Computed values

## tetragonal BaSrTi2N4 (space group P4mm), for T = 600 K
r2SCAN results
heat-carrier mean free path (median): 7.3 nm
median group velocity vg of the heat carriers: 2.9 km s⁻¹
median heat-carrier lifetime: 3.1 ps

## orthorhombic In3PS3 (space group Pmn2_1)
r2SCAN and r2SCAN+rVV10 results
na: 2.535
refractive index for polarisation parallel to the b-axis: 2.509
refractive index nc (E ∥ c): 2.494

## orthorhombic TlMnP3O9 (space group Pnma)
r2SCAN+U and HSE06 results
centre of the most intense infrared absorption band: 979 cm⁻¹
intensity of the strongest IR band: 1513 km/mol
combined IR intensity of all vibrational modes: 9124 km/mol
maximum polar-mode LO frequency ωLO: 1349 cm⁻¹

## cubic ordered In0.75Al0.25Sb (space group P-43m), electrons in the conduction band
HSE06 with spin–orbit coupling results
thermopower at 300 K for a doping level of 1e+18 cm⁻³: -120 μV K⁻¹
thermopower at 300 K for a doping level of 1e+19 cm⁻³: -43 μV K⁻¹
thermopower at 300 K for a doping level of 1e+20 cm⁻³: -61 μV K⁻¹

## trigonal SrCa2O3 (space group P-3m1), electrons in the conduction band
HSE06 with spin–orbit coupling results
peak thermoelectric power factor per relaxation time at 300 K: 11 ×10¹⁰ W/(m K² s)
peak thermoelectric power factor per relaxation time at 600 K: 30 ×10¹⁰ W/(m K² s)
peak thermoelectric power factor per relaxation time at 900 K: 53 ×10¹⁰ W/(m K² s)

## orthorhombic Ca3MoN4 (space group Pmn2_1)
r2SCAN results
Fröhlich electron-phonon coupling parameter for holes: 3.20
polaronic binding energy of a hole: 220 meV
polaron effective mass mp* (holes): 8.0 m₀
effective LO phonon energy ħω_LO: 66 meV

## monoclinic YScO2Se (space group P2_1/m)
r2SCAN results
centre of the most intense infrared absorption band: 382 cm⁻¹
intensity of the strongest IR band: 1444 km/mol
combined IR intensity of all vibrational modes: 4466 km/mol
maximum polar-mode LO frequency ωLO: 619 cm⁻¹

## orthorhombic LaSi3N5 (space group P2_12_12_1)
r2SCAN results
specific heat at constant volume at 298 K: 0.461 kJ/(kg K)